compound, space group, case, functional, remark, result
"Pca2_1 HfO2:Mo with 6.25% Mo and 3.12% charge-compensating vacancies, both on the cation sublattice", -, "σ = 0, single SQS configuration, Hf29Mo2O64", DFT-PBEsol, not checked against measurements, tr(ε∞)/3 5.40
OH-covered a-InGaZnO4 with 6.9 OH nm⁻², -, "reaction O-H* + AlMe3 → O-AlMe2* + CH4 (first ligand exchange), 1.16 nm² surface cell", transition-state theory on RPBE//r2SCAN+rVV10, r2SCAN+rVV10 missed its lab check on barriers; one patch of a glass that a learned potential made, common logarithm of the rate constant in s⁻¹ for the adsorbed reactant to cross the barrier at 100 °C 7.2; common logarithm of the rate constant in s⁻¹ for the adsorbed reactant to cross the barrier at 200 °C 8.3; common logarithm of the rate constant in s⁻¹ for the adsorbed reactant to cross the barrier at 300 °C 9.1; common logarithm of the rate constant in s⁻¹ for the adsorbed reactant to cross the barrier at 400 °C 9.6
Ru (ruthenium), "P63/mmc, hexagonal", Co solute atom at an Ru lattice site near the I2 SF on (0001), DFT-r2SCAN, this method missed its lab check, Δγ per 1% of sites (dilute random solution estimate) -8.1 mJ/m²
α-quartz SiO2, P3221, "F on O's site next to F on O's site, charge -1, spin 1/2, about C1 symmetry, nucleus: F with 1 Si at 1.58 Å, part of the defect, 3.09 Å from the atom with the most spin", r2SCAN on HSE06 geometries, this charge is never the stable one, atomic spin population (Voronoi partitioning) 0.000 electrons
amorphous indium gallium zinc oxide with an atomic ratio of In:Ga:Zn = 1:3:2, -, "O atom (bonded to 1 In, 1 Ga and 1 Zn; 3.26 Å from the defect) at an O vacancy (charge 0; the missing O was bonded to 1 In and 2 Ga; nearest metals Ga at 1.5 Å, Ga at 1.6 Å, In at 2.7 Å, Zn at 3.3 Å and In at 3.5 Å)", DFT-r2SCAN, such values missed their lab check; a learned potential made the glass, ¹⁷O quadrupolar coupling constant C_Q 4.77 MHz; asymmetry parameter of the nuclear quadrupole interaction 0.63
"hydroxylated monoclinic HfO2(-111), with 2.3 terminal OH and 2.3 bridging OH per nm²", -, "C atom (bonded to H, C and N; one of 2 alike) of intact adsorbed 1,3-dimethylimidazol-2-ylidene, coverage 0.76 per nm²", r2SCAN ΔSCF on r2SCAN+rVV10 geometries, "its lab check passed, but had no case like this", carbon 1s ionisation energy referred to the adsorbate-free surface's vacuum level after calibration against a single measured line 291.29 eV
HCO on the mixed cobalt/silicon-terminated CoSi (100) surface, -, -, rev-vdW-DF2, "this method missed its lab check; some starts fell apart, so it may be short-lived", "ΔEf (vs. CH4(g), H2O(g), H2(g)) 1.23 eV"
the gas-phase dissociative electron attachment e⁻ + SiF2(OSiMe3) → SiF2⁻ + OSiMe3, -, -, B2GP-PLYP-D3(BJ)//ωB97X-D3(BJ), not checked against measurements, thermodynamic threshold (T = 0 K) 3.56 eV
"bare Ge(100), with buckled dimers (p(2×2))", -, "methylsilane adsorbed, 1.28 nm² cell", rev-vdW-DF2//r2SCAN+rVV10, this method missed its lab check on desorption, molecular ΔE_ads (negative for binding) -0.41 eV
gas-phase dissociative ionization e⁻ + MoCl3(NEt2) → MoCl3 + NEt2⁺ (rearranged) + 2 e⁻, -, -, ωB97M-V//ωB97X-D3(BJ), not checked against measurements, thermodynamic threshold (T = 0 K) 7.92 eV
gas-phase reaction AlHCl2 → AlCl + HCl, -, -, transition-state theory on CCSD(T)//PBE0-D3(BJ) with Lindemann falloff, the same calculation in ωB97M-V missed its lab check on main-group rates, log10(k/s⁻¹) at 300 °C and 100 Pa N2 -14.5
O vacancy in the vicinity of the a-InGaZnO4/a-SiO2 interface (model no. 2), -, "within non-crystalline InGaZnO4, 1.2 Å from interface no. 1", DFT-HSE06, one site in one model; a metastable level; the glass itself may hold the carrier; this method missed its lab check, Fermi level above the amorphous InGaZnO4 VBM at which charge states +1 and 0 have equal formation energy 2.13 eV
free pair of neutral sulfur and technetium atoms, -, "lowest-energy state found, classical scattering from the repulsive branch, as a function of c.m. collision energy", scalar-relativistic PBE0, not checked against measurements, momentum-transfer cross section at 100 eV 3.72 Å²; momentum-transfer cross section at 300 eV 2.33 Å²; momentum-transfer cross section at 1000 eV 1.19 Å²; momentum-transfer cross section at 3000 eV 0.574 Å²
wurtzite AlN doped with 16.7% Lu on the cation sites, -, "film orientation (0001), -1% biaxial strain, Al40Lu8N48 simulation cell, one quasi-random structure", r2SCAN+rVV10, -, CN_eff(Al) 4.0; average bond length of Al 1.896 Å; CN_eff(Lu) 4.0; average bond length of Lu 2.140 Å; CN_eff(N) 3.8; average bond length of N 1.914 Å
"Pt/α-Al2O3(0001) (single adatom, clean surface)", -, unreacted on the surface, HSE06+D3(BJ)//r2SCAN+rVV10, the same calculation in r2SCAN+rVV10 missed its lab check, "adatom adsorption energy vs. free atom, sign chosen so that positive means bound 2.24 eV"
bare W(110), -, "SiH2I2 adsorbed on a full inhibitor layer of butanethiol (bound by BuSH → C4H9* + S* + ½ H2; 2.7 per nm²), 1.48 nm² cell, gas at 10 Pa", transition-state theory on r2SCAN+rVV10, not checked against measurements; with estimated vibrations, "log10(θ) at adsorption-desorption equilibrium for the intact molecule, 400 °C, reactions ignored -9.5"